At the DFT-r2SCAN level, Co23Rh24PdAs24 (Pm) (remark: the magnetic order is undecided) shows a largest atomic moment of 0.98 μB, a magnetisation of 0.23 T, a size of the spin polarisation at Fermi level of 47 % and a lead of parallel spins over the best other order of 4 meV per magnetic atom.
At the DFT-r2SCAN level, quartz-type gallium phosphate shows a formation energy of -2.31 eV per atom. In experiments on it, the formation enthalpy is -1413 kJ/mol (trigonal).
At the DFT-r2SCAN level, the (152) surface of Cd3Zn2TeSe4 (Imm2) shows a surface energy of 0.32 J/m².
According to DFT-r2SCAN, Pd2Ta5 (I4/mmm) has a bulk modulus of 210 GPa.
According to DFT-r2SCAN, PdTm2As (P21/m) (remark: 4f moments left out) has a net magnetic moment of 0.00 μB per atom.
According to DFT-r2SCAN, Cr23C6-type Fe23B6 has an energy of the cheapest swap of two unlike atoms of 1.97 eV.
At the DFT-r2SCAN level, a SnGa2Au2(10-10) slab (P63/mmc) shows a surface energy of 0.72 J/m².
At the DFT-r2SCAN level, Ni6Zn5Al (P2/m) shows a volume of 11.6 Å³ per atom.
According to r²SCAN+rVV10, the (041) surface of TaB (Cmcm) has a surface energy of 4.00 J/m².
According to r²SCAN, for its lowest face, HfGeSe (P4/nmm) has a surface energy of 0.27 J/m² and a work function of 4.69 eV.
According to r²SCAN+rVV10, Zr2InTe4 (P2/m) has a density of 5.80 g/cm³, an energy above competing phases of 50 meV/atom, a cohesive energy of 4.38 eV/atom and a states at Fermi level of 0.39 per eV per atom.
At the DFT-r2SCAN level, BeSrPF (P4/nmm) shows a net magnetic moment of 0.00 μB per atom.